Crystal & Symmetry & Case & Functional & Result \\
\hline
PbSe & Cmcm & sheet, 4 layers & rev-vdW-DF2 & mean distance to the nearest neighbour 2.841 Å; height between the outermost atoms 20.85 Å; mean spacing of the layers 6.002 Å \\
KSb & P21/c & (010) surface, 10.6 Å film & DFT (PBE) & mean distance to the nearest neighbour 3.199 Å; distance between the film's outermost nuclei 9.345 Å; shortest distance between two atoms 2.766 Å \\